Simulation summary

Al2GeTe (space group I-42d, tetragonal), p-type conduction
functional: r2SCAN+SOC
Seebeck coefficient S at T = 600 K and doping concentration 1e+18 cm⁻³: 586 μV K⁻¹
Seebeck coefficient S at T = 600 K and doping concentration 1e+19 cm⁻³: 392 μV K⁻¹
Seebeck coefficient S at T = 600 K and doping concentration 1e+20 cm⁻³: 218 μV K⁻¹
Seebeck coefficient S at T = 600 K and doping concentration 1e+21 cm⁻³: 89 μV K⁻¹

Sr4Bi2O (space group I4mm), electrons
functional: r2SCAN+SOC
remark: The undoped crystal's own electrons and holes change the coefficient by 10 μV/K or more up to 10¹⁸ per cm³ at 900 K, and the second set's often at heavier doping and lower temperature too. Those values hang on the gap, and on giving electrons and holes the same relaxation time. r2SCAN usually makes a gap too narrow. HSE06 gives these bands a gap of 0.88 eV
Seebeck coefficient S at T = 600 K and doping concentration 1e+18 cm⁻³: -436 μV K⁻¹
Seebeck coefficient S at T = 600 K and doping concentration 1e+19 cm⁻³: -246 μV K⁻¹
Seebeck coefficient S at T = 600 K and doping concentration 1e+20 cm⁻³: -106 μV K⁻¹

BaLaCuTe2Se (space group Cmcm, orthorhombic), p-type conduction
functional: HSE06+SOC
Seebeck coefficient S at T = 600 K and doping concentration 1e+18 cm⁻³: 581 μV K⁻¹
Seebeck coefficient S at T = 600 K and doping concentration 1e+19 cm⁻³: 385 μV K⁻¹
Seebeck coefficient S at T = 600 K and doping concentration 1e+20 cm⁻³: 201 μV K⁻¹
Seebeck coefficient S at T = 600 K and doping concentration 1e+21 cm⁻³: 63 μV K⁻¹

Ag2GeSeS2 (space group Cmc2_1, orthorhombic), electron transport
functional: HSE06+SOC
Seebeck coefficient S at T = 600 K and doping concentration 1e+18 cm⁻³: -367 μV K⁻¹
Seebeck coefficient S at T = 600 K and doping concentration 1e+19 cm⁻³: -182 μV K⁻¹
Seebeck coefficient S at T = 600 K and doping concentration 1e+20 cm⁻³: -59 μV K⁻¹

TeO2 (space group Pmc2_1, orthorhombic), p-type conduction
functional: HSE06+SOC
Seebeck coefficient S at T = 600 K and doping concentration 1e+18 cm⁻³: 679 μV K⁻¹
Seebeck coefficient S at T = 600 K and doping concentration 1e+19 cm⁻³: 481 μV K⁻¹
Seebeck coefficient S at T = 600 K and doping concentration 1e+20 cm⁻³: 285 μV K⁻¹
Seebeck coefficient S at T = 600 K and doping concentration 1e+21 cm⁻³: 112 μV K⁻¹

Lu3TlC (space group Pm-3m), holes
functional: r2SCAN+SOC
remark: The undoped crystal's own electrons and holes change the coefficient by 10 μV/K or more up to 10²⁰ per cm³ at 300 K, up to 10²⁰ at 600 K and up to 10²¹ at 900 K, and the second set's often at heavier doping and lower temperature too. Those values, of which some even have their sign reversed, hang on the overlap, and on giving electrons and holes the same relaxation time. r2SCAN can close a real gap. HSE06 gives these bands no gap
Seebeck coefficient S at T = 600 K and doping concentration 1e+18 cm⁻³: -51 μV K⁻¹
Seebeck coefficient S at T = 600 K and doping concentration 1e+19 cm⁻³: -47 μV K⁻¹
Seebeck coefficient S at T = 600 K and doping concentration 1e+20 cm⁻³: -3 μV K⁻¹
Seebeck coefficient S at T = 600 K and doping concentration 1e+21 cm⁻³: 96 μV K⁻¹

Zn3Te2Se (space group Cc), holes
functional: r2SCAN+SOC
Seebeck coefficient S at T = 600 K and doping concentration 1e+18 cm⁻³: 567 μV K⁻¹
Seebeck coefficient S at T = 600 K and doping concentration 1e+19 cm⁻³: 371 μV K⁻¹
Seebeck coefficient S at T = 600 K and doping concentration 1e+20 cm⁻³: 190 μV K⁻¹
Seebeck coefficient S at T = 600 K and doping concentration 1e+21 cm⁻³: 65 μV K⁻¹

Ca3P3N7 (space group P2/c), electrons
functional: HSE06+SOC
Seebeck coefficient S at T = 600 K and doping concentration 1e+18 cm⁻³: -691 μV K⁻¹
Seebeck coefficient S at T = 600 K and doping concentration 1e+19 cm⁻³: -493 μV K⁻¹
Seebeck coefficient S at T = 600 K and doping concentration 1e+20 cm⁻³: -302 μV K⁻¹
Seebeck coefficient S at T = 600 K and doping concentration 1e+21 cm⁻³: -137 μV K⁻¹

In2SiTe (space group I-42d, tetragonal), p-type conduction
functional: r2SCAN+SOC
remark: The undoped crystal's own electrons and holes change the coefficient by 10 μV/K or more up to 10¹⁸ per cm³ at 900 K, and the second set's often at heavier doping and lower temperature too. Those values hang on the gap, and on giving electrons and holes the same relaxation time. r2SCAN usually makes a gap too narrow. HSE06 gives these bands a gap of 0.98 eV
Seebeck coefficient S at T = 600 K and doping concentration 1e+18 cm⁻³: 548 μV K⁻¹
Seebeck coefficient S at T = 600 K and doping concentration 1e+19 cm⁻³: 355 μV K⁻¹
Seebeck coefficient S at T = 600 K and doping concentration 1e+20 cm⁻³: 186 μV K⁻¹
Seebeck coefficient S at T = 600 K and doping concentration 1e+21 cm⁻³: 74 μV K⁻¹

Ba2GeO4 (space group P2_1/c, monoclinic), p-type conduction
functional: HSE06+SOC
Seebeck coefficient S at T = 600 K and doping concentration 1e+18 cm⁻³: 766 μV K⁻¹
Seebeck coefficient S at T = 600 K and doping concentration 1e+19 cm⁻³: 568 μV K⁻¹
Seebeck coefficient S at T = 600 K and doping concentration 1e+20 cm⁻³: 370 μV K⁻¹
Seebeck coefficient S at T = 600 K and doping concentration 1e+21 cm⁻³: 181 μV K⁻¹

IrP2 (space group P21/c), electrons
functional: r2SCAN+SOC
remark: The undoped crystal's own electrons and holes change the coefficient by 10 μV/K or more up to 10¹⁸ per cm³ at 600 K and up to 10¹⁹ at 900 K, and the second set's often at heavier doping and lower temperature too. Those values, of which some even have their sign reversed, hang on the gap, and on giving electrons and holes the same relaxation time. r2SCAN usually makes a gap too narrow. HSE06 gives these bands a gap of 1.17 eV
Seebeck coefficient S at T = 600 K and doping concentration 1e+18 cm⁻³: -563 μV K⁻¹
Seebeck coefficient S at T = 600 K and doping concentration 1e+19 cm⁻³: -376 μV K⁻¹
Seebeck coefficient S at T = 600 K and doping concentration 1e+20 cm⁻³: -189 μV K⁻¹
Seebeck coefficient S at T = 600 K and doping concentration 1e+21 cm⁻³: -65 μV K⁻¹

Na2Sn(OH)6 (space group R-3, rhombohedral), p-type conduction
functional: HSE06+SOC
remark: The holes are so heavy that they may hop rather than move in bands, which the calculation assumes
Seebeck coefficient S at T = 600 K and doping concentration 1e+18 cm⁻³: 836 μV K⁻¹
Seebeck coefficient S at T = 600 K and doping concentration 1e+19 cm⁻³: 638 μV K⁻¹
Seebeck coefficient S at T = 600 K and doping concentration 1e+20 cm⁻³: 439 μV K⁻¹
Seebeck coefficient S at T = 600 K and doping concentration 1e+21 cm⁻³: 239 μV K⁻¹

MgZr2O5 (space group Cmcm, orthorhombic), electron transport
functional: HSE06+SOC
Seebeck coefficient S at T = 600 K and doping concentration 1e+18 cm⁻³: -677 μV K⁻¹
Seebeck coefficient S at T = 600 K and doping concentration 1e+19 cm⁻³: -479 μV K⁻¹
Seebeck coefficient S at T = 600 K and doping concentration 1e+20 cm⁻³: -284 μV K⁻¹
Seebeck coefficient S at T = 600 K and doping concentration 1e+21 cm⁻³: -112 μV K⁻¹

Cu2CdGeTe2S2 (space group Fmm2, orthorhombic), p-type conduction
functional: r2SCAN+SOC
remark: The undoped crystal's own electrons and holes change the coefficient by 10 μV/K or more up to 10¹⁸ per cm³ at 300 K, up to 10¹⁹ at 600 K and up to 10²⁰ at 900 K, and the second set's often at heavier doping and lower temperature too. Those values, of which some even have their sign reversed, hang on the gap, and on giving electrons and holes the same relaxation time. r2SCAN usually makes a gap too narrow. HSE06 gives these bands a gap of 0.72 eV
Seebeck coefficient S at T = 600 K and doping concentration 1e+18 cm⁻³: -62 μV K⁻¹
Seebeck coefficient S at T = 600 K and doping concentration 1e+19 cm⁻³: 218 μV K⁻¹
Seebeck coefficient S at T = 600 K and doping concentration 1e+20 cm⁻³: 252 μV K⁻¹
Seebeck coefficient S at T = 600 K and doping concentration 1e+21 cm⁻³: 113 μV K⁻¹

cubic antiperovskite Ca3AsN, p-type conduction
functional: r2SCAN+SOC
remark: The undoped crystal's own electrons and holes change the coefficient by 10 μV/K or more up to 10¹⁸ per cm³ at 900 K, and the second set's often at heavier doping and lower temperature too. Those values hang on the gap, and on giving electrons and holes the same relaxation time. r2SCAN usually makes a gap too narrow. HSE06 gives these bands a gap of 1.44 eV
Seebeck coefficient S at T = 600 K and doping concentration 1e+18 cm⁻³: 525 μV K⁻¹
Seebeck coefficient S at T = 600 K and doping concentration 1e+19 cm⁻³: 330 μV K⁻¹
Seebeck coefficient S at T = 600 K and doping concentration 1e+20 cm⁻³: 164 μV K⁻¹
Seebeck coefficient S at T = 600 K and doping concentration 1e+21 cm⁻³: 59 μV K⁻¹

Ga2Te3 (space group Imm2), holes
functional: r2SCAN+SOC
remark: The undoped crystal's own electrons and holes change the coefficient by 10 μV/K or more up to 10¹⁸ per cm³ at 600 K and up to 10¹⁹ at 900 K, and the second set's often at heavier doping and lower temperature too. Those values, of which some even have their sign reversed, hang on the gap, and on giving electrons and holes the same relaxation time. r2SCAN usually makes a gap too narrow. HSE06 gives these bands a gap of 0.92 eV
Seebeck coefficient S at T = 600 K and doping concentration 1e+18 cm⁻³: 298 μV K⁻¹
Seebeck coefficient S at T = 600 K and doping concentration 1e+19 cm⁻³: 403 μV K⁻¹
Seebeck coefficient S at T = 600 K and doping concentration 1e+20 cm⁻³: 212 μV K⁻¹
Seebeck coefficient S at T = 600 K and doping concentration 1e+21 cm⁻³: 49 μV K⁻¹